First-principles data

formula & system & theory & remark & log10 of the rate constant of the forward reaction in s⁻¹ at 200 °C & log10 of the rate constant of the forward reaction in s⁻¹ at 300 °C & log10 of the rate constant of the forward reaction in s⁻¹ at 400 °C & log₁₀(k_−1/s⁻¹), reverse step, per site with θ = 1 for each reacting adsorbate, T = 300 °C & log10 of the reaction probability per incident gas molecule at 300 °C \\
\hline
cleavage of adsorbed cyclo[CH(SiI$_3$)CHCHCHCH] into adsorbed cyclopentadienyl and adsorbed SiI$_3$ on the Si-terminated NbSi$_2$(10-12) surface & - & harmonic transition-state theory on r²SCAN+rVV10//rev-vdW-DF2 & the same calculation in rev-vdW-DF2 missed its lab check on barriers & 3.3 & 5.3 & 6.6 & -1.7 & -0.4 \\
SiH$_2$F$_2$(ads) → SiH$_2$F(ads) + F(ads) on Si-terminated TaSi$_2$(10-12) & - & harmonic transition-state theory on RPBE//rev-vdW-DF2 & - & 6.8 & 7.8 & 8.5 & 7.2 & -8.4 \\
the reaction cyclo[C(CH2CH3)CH2CH2CH2CH2CH]* → cyclo[C(CH2CH3)CH2CH2CH2CHCH]* + H* on Ru(10-11) & - & harmonic transition-state theory on rev-vdW-DF2 & this method missed its lab check on barriers & 12.5 & 12.6 & 12.6 & 5.5 & 0.0 \\
splitting of adsorbed SiH$_2$Cl$_2$ into adsorbed SiH$_2$Cl and one chlorine adatom on Si-terminated CoSi$_2$(111) with silicon predeposited at an areal density of 16.1 atoms/nm² & periodic surface cell of 1.12 square nanometres & harmonic transition-state theory on optB88-vdW//rev-vdW-DF2 & the same calculation in rev-vdW-DF2 missed its lab check on clean surfaces' barriers & 4.7 & 6.0 & 6.9 & -1.2 & -6.4 \\